Simulation summary

## orthorhombic intermetallic MoPd₂ (Immm), (001) surface
r²SCAN+rVV10 results
work function: 5.16 eV

## orthorhombic AlZnAsS (Pmn2₁)
HSE06 with spin-orbit coupling where it matters, over all directions results
mean electron mass: 0.29 electron masses

## tetragonal niobium cobalt silicide (Nb₄CoSi) (P4/mcc), (101) surface, NSP calculation
DFT (r2SCAN) results
work function: 4.09 eV

## tetragonal ordered Ge₀.₂₅Si₀.₇₅ (P4̄m2)
DFT (r2SCAN) results
net moment: 0.00 μB per atom